Computed values

Compound & System & Method & Remark & Result \\
\hline
a-InGaZnO$_{4}$ (low density, 5.24 g/cc) & O atom (bonded to 1 In, 1 Ga and 1 Zn; 3.72 Å from the defect) at an O vacancy (charge 0; the missing O was bonded to 1 Ga and 2 Zn; nearest metals Ga at 1.6 Å, Zn at 1.7 Å, Zn at 2.1 Å, Zn at 2.9 Å and Ga at 3.0 Å) & DFT-r2SCAN & such values missed their lab check; a learned potential made the glass; includes a lasting rearrangement of the glass & ¹⁷O quadrupolar coupling constant C_Q 5.13 MHz; η$_{Q}$ 0.77 \\
amorphous In-Ga oxide (In:Ga = 3:1) & O atom (bonded to 2 In and 1 Ga; 3.04 Å from the defect) at an O vacancy (charge 0; the missing O was bonded to 2 In and 2 Ga; nearest metals Ga at 1.8 Å, In at 1.9 Å, Ga at 2.2 Å, In at 2.7 Å and Ga at 3.3 Å) & LAK on r²SCAN geometries & such values missed their lab check; a learned potential made the glass; it may ionize in a larger cell & ¹⁷O quadrupolar coupling constant C_Q 4.34 MHz \\
amorphous InZnO_x (In/Zn = 5/1) & O atom (bonded to 2 In and 2 Zn at 1.98 to 2.17 Å), undefected host, quenched structure no. 1 & LAK on r²SCAN geometries & such values missed their lab check; a learned potential made the glass & ¹⁷O quadrupolar coupling constant C_Q -2.07 MHz \\
a-InGaZnO (In:Ga:Zn = 1:3:2) & O atom (bonded to 3 Ga; 3.94 Å from the defect) at an O vacancy holding two H (charge +2; as one H on metal and a hydroxyl; the missing O was bonded to 1 Ga and 3 Zn; nearest metals Ga at 1.7 Å, Zn at 2.1 Å, Zn at 2.2 Å, Zn at 2.7 Å and Ga at 3.0 Å) & HSE06 on r²SCAN geometries & such values missed their lab check; a learned potential made the glass; includes a lasting rearrangement of the glass & ¹⁷O quadrupolar coupling constant C_Q 3.93 MHz \\
amorphous In-Ga-Zn oxide (In:Ga:Zn = 2:1:1) & O atom (bonded to 1 In, 2 Ga and 1 Zn; 2.05 Å from the defect) at interstitial H (charge -1; as a hydroxyl; nearest metals Ga at 2.4 Å, Zn at 2.6 Å, Ga at 2.6 Å, Ga at 2.6 Å and In at 2.9 Å) & HSE06 on r²SCAN geometries & such values missed their lab check; a learned potential made the glass; the structure isn't a minimum in HSE06; metals trap two of the electrons, and in HSE06 such forms are almost never as stable as charge +1; includes a lasting rearrangement of the glass; the sign means little, as η is near 1 & ¹⁷O quadrupolar coupling constant C_Q 2.29 MHz \\
a-InGaZnO (In:Ga:Zn = 2:2:1) & O atom (bonded to 3 Ga; 2.38 Å from the defect) at interstitial H (charge +1; as a hydroxyl; nearest metals Ga at 2.3 Å, Zn at 2.6 Å, Ga at 2.9 Å, In at 3.1 Å and Ga at 3.2 Å) & HSE06 on r²SCAN geometries & such values missed their lab check; a learned potential made the glass; includes a lasting rearrangement of the glass & ¹⁷O quadrupolar coupling constant C_Q 4.66 MHz \\
amorphous In-Ga-Zn oxide (In:Ga:Zn = 4:2:3) & O atom (bonded to 1 In and 3 Zn; 3.72 Å from the defect) at interstitial H (charge -1; as H on metal; nearest metals In at 1.8 Å, Zn at 2.3 Å, In at 2.8 Å, Zn at 3.0 Å and Zn at 3.1 Å) & DFT-r2SCAN & such values missed their lab check; a learned potential made the glass; usually not the lowest form at this charge & ¹⁷O quadrupolar coupling constant C_Q -3.53 MHz; η$_{Q}$ 0.34 \\
amorphous In2O3 & O atom (bonded to 3 In; to 4 In without the defect; 2.04 Å from the defect) at interstitial H (charge -1; as a hydroxyl; nearest metals In at 2.6 Å, In at 2.7 Å, In at 3.0 Å, In at 3.1 Å and In at 3.2 Å) & LAK on r²SCAN geometries & such values missed their lab check; a learned potential made the glass; it may ionize in a larger cell; metals trap two of the electrons, and in HSE06 such forms are almost never as stable as charge +1; includes a lasting rearrangement of the glass & ¹⁷O quadrupolar coupling constant C_Q 2.88 MHz \\
amorphous InZnO_x (In/Zn = 1/3) & O atom (bonded to 1 In and 3 Zn; 3.94 Å from the defect) at interstitial H (charge +1; as a hydroxyl; nearest metals Zn at 2.3 Å, Zn at 2.4 Å, Zn at 2.4 Å, Zn at 2.6 Å and Zn at 2.6 Å) & LAK on r²SCAN geometries & such values missed their lab check; a learned potential made the glass & ¹⁷O quadrupolar coupling constant C_Q -2.80 MHz \\
a-InGaZnO (In:Ga:Zn = 3:1:1) & O atom (bonded to 2 In and 2 Ga; 3.99 Å from the defect) at interstitial H (charge -1; as H on metal; nearest metals In at 2.0 Å, In at 2.0 Å, In at 2.8 Å, In at 2.9 Å and In at 3.0 Å) & DFT-r2SCAN & such values missed their lab check; a learned potential made the glass; usually not the lowest form at this charge; includes a lasting rearrangement of the glass & ¹⁷O quadrupolar coupling constant C_Q 2.50 MHz; η$_{Q}$ 0.89 \\
amorphous GaZnO_x (Ga/Zn = 5/1) & O atom (bonded to 3 Ga; 2.64 Å from the defect) at an O vacancy (charge +2; the missing O was bonded to 1 Ga and 2 Zn; nearest metals Ga at 2.3 Å, Zn at 2.9 Å, Ga at 2.9 Å, Zn at 2.9 Å and Ga at 3.3 Å) & LAK on r²SCAN geometries & such values missed their lab check; a learned potential made the glass & ¹⁷O quadrupolar coupling constant C_Q 6.14 MHz \\
a-InGaZnO (In:Ga:Zn = 1:1:4) & O atom (bonded to 2 In and 2 Zn; 2.75 Å from the defect) at an O vacancy (charge +2; the missing O was bonded to 1 In and 3 Zn; nearest metals Zn at 2.0 Å, Zn at 2.3 Å, In at 2.4 Å, Zn at 2.6 Å and Zn at 3.3 Å) & HSE06 on r²SCAN geometries & such values missed their lab check; a learned potential made the glass; the sign means little, as η is near 1 & ¹⁷O quadrupolar coupling constant C_Q 2.51 MHz \\
a-InGaZnO (In:Ga:Zn = 3:1:2) & O atom (bonded to 3 In and 1 Ga at 1.83 to 2.23 Å), undefected host, quenched structure no. 3 & HSE06 on r²SCAN geometries & such values missed their lab check; a learned potential made the glass & ¹⁷O quadrupolar coupling constant C_Q 2.26 MHz \\
a-InGaZnO (In:Ga:Zn = 5:1:3) & O atom (bonded to 1 In, 1 Ga and 2 Zn; 3.95 Å from the defect) at an O vacancy holding two H (charge +2; as one H on metal and a hydroxyl; the missing O was bonded to 2 In and 1 Zn; nearest metals In at 2.0 Å, In at 2.1 Å, Zn at 2.3 Å, In at 3.2 Å and Zn at 3.3 Å) & HSE06 on r²SCAN geometries & such values missed their lab check; a learned potential made the glass & ¹⁷O quadrupolar coupling constant C_Q -2.79 MHz \\